Simulation summary

- RuSeSn, (010) thin film, roughly 9 angstroms thick, using the ordered phase's crystallographic axes, outermost selenium atoms replaced by tellurium: MS1 work function 4.38 eV
- AsLa2Pd2Si (P-6m2, hexagonal), (11-20) facet, 6.4 Å thick layer: r²SCAN work function 3.45 eV
- CoGaNbRh (F-43m, cubic), (110) facet, 8.6 Å thick layer: r²SCAN (remark: doubtful) work function 4.51 eV
- Au4Si (C2221, orthorhombic), (001) facet, 7.8 Å thick layer: r²SCAN work function 4.91 eV
- MoSi2-type Ti2Pd (I4/mmm), (101) surface, 8.8 Å film: mBEEF work function 3.26 eV
- AgAu2SrZn2 (P-3m1, trigonal), (10-10) facet, 15.4 Å thick layer: HSE work function 3.97 eV
- CSn (R-3m, rhombohedral), (11-20) facet, 3.5 Å thick layer: r²SCAN work function 3.66 eV
- AgHoTe2 (P-421m, tetragonal), (100) facet, 3.5 Å thick layer: GGA-PBEsol work function 5.04 eV
- Au3Pd2Sn2 (C2/m, monoclinic), (010) facet, 7.0 Å thick layer: HSE work function 4.34 eV
- Ag2LaZn2, (100) thin film, roughly 8 angstroms thick, using the ordered phase's crystallographic axes, outermost silver atoms replaced by copper: r²SCAN work function 3.42 eV
- InLaNi2 (R-3m, rhombohedral), (10-10) facet, 7.7 Å thick layer: GGA-PBEsol work function 3.09 eV
- IrPdSnZn (I-4m2, tetragonal), (100) facet, 12.4 Å thick layer: LDA work function 4.54 eV
- MoV10 (C2/m, monoclinic), (100) facet, 5.3 Å thick layer: HSE work function 3.52 eV
- Ru2CoAl2 (I4/mmm), (001) surface, 14.0 Å film: r²SCAN work function 3.31 eV
- Al2OZr3 (P4132, cubic), (001) facet, 7.3 Å thick layer: r²SCAN+rVV10 work function 3.54 eV
- AlMnSi (I4mm, tetragonal), (110) facet, 8.5 Å thick layer: vdW-DF-C09 work function 4.41 eV
- NbPd2Pt4, (110) thin film, roughly 11 angstroms thick, using the ordered phase's crystallographic axes, outermost palladium atoms replaced by nickel: r²SCAN work function 5.19 eV
- Mg2O3Zn, (001) thin film, ≈13-Å-thick layer, film plane {100} in the underlying cubic frame, outermost Zn exchanged for Cu: HLE17 work function 6.75 eV
- Ca4AuSnN2 (Amm2), (010) surface, 5.2 Å film: r²SCAN work function 2.98 eV
- LaMgNi2P2 (P-3m1, trigonal), (11-20) facet, 4.0 Å thick layer: N12 work function 3.21 eV
- CoGa3Ge2La3 (P-62m, hexagonal), (10-10) facet, 12.4 Å thick layer: GGA-PBEsol work function 2.82 eV
- Cu2NiRh (I-4m2, tetragonal), (100) facet, 5.5 Å thick layer: LDA (remark: doubtful) work function 5.12 eV
- O4WY (C2/c, monoclinic), (010) facet, 16.4 Å thick layer: HSE work function 3.18 eV
- BaMnP2Ru (I-4m2, tetragonal), (100) facet, 5.8 Å thick layer: r²SCAN work function 3.57 eV